At the transition-state theory on r2SCAN+rVV10 level, tricarbonyl(trimethylenemethane)ruthenium adsorbed on a full inhibitor layer of 2,2,6,6-tetramethyl-3,5-heptanedione (enol) (bound by Hthd + OH* → C11H19O2* + H2O; 1.4 per nm²) on amorphous SiO2 surface bearing 4.1 OH groups per nm² (lateral cell area: 1.45 nm²) (remark: not checked against measurements; one patch of a glass that a learned potential made; the reference layer relaxed to a lower form; the slab has a lower form; with estimated vibrations) shows a log10 of the molecular desorption rate constant in s⁻¹ at 150 °C of 12.3.